[r2SCAN ΔSCF on r2SCAN+rVV10 geometries] a-SiO₂ (4.1 OH/nm²), C atom (in a molecule with no bond to the surface; bonded to 3 H and Si; one of 3 alike) of intact adsorbed SiMe3(OMe), θ = 0.69 nm⁻² (remark: its lab check passed, but had no case like this; one small patch, and a learned potential made the glass; the surface is metastable, as it has a lower form): binding energy E_b of the carbon 1s level with respect to the vacuum level of the surface without adsorbates (calibrated to one measured line) = 289.41 eV
[HISS] interstitial O in amorphous InGaZnO4 of low density (5.53 g/cm³), at a site where it rests at charge 0 as a peroxide ion, with O bonded to Zn at 1.89 Å, In at 2.10 Å, and O bonded to Ga at 1.88 Å, Zn at 2.13 Å, Fermi level at the conduction band minimum, against ½O2 (remark: a learned potential made the glass; not checked against measurements, and a related check on crystals missed; one site in one model; includes a lasting rearrangement of the glass): defect formation energy, q = -2 = -1.62 eV
[rev-vdW-DF2] SiH₂Cl on Ru(0001) (remark: this method missed its lab check; some starts fell apart, so it may be short-lived): E_form (ref. SiH₄(g), HCl(g), H₂(g)) = -3.32 eV
[rev-vdW-DF2] the reaction CH3C(C)CH3* → CH3C(C)CH2* + H* on Mo(110) (remark: not checked against measurements): ΔE_r (each adsorbed species calculated separately) = -0.69 eV
[DD-r2SCAN] Si, Ca interstitial, overall spin moment 0 μB when the defect charge is +2, 1 μB when it is +1: (2+/+) defect level above the top of the valence band = 0.84 eV, (2+/+) defect level below the bottom of the conduction band = 0.31 eV
[r²SCAN] m-HfO₂, Li at the Hf position, total magnetic moment 0 μB for q = -1 and 1 μB for q = -2, metastable configuration at q = -2 (remark: one charge is never the lowest (negative U); one vibration describes it poorly; from an extrapolated curve; such values missed their lab check): Huang–Rhys factor S for relaxation in charge state -1 from the geometry of charge state -2 = 26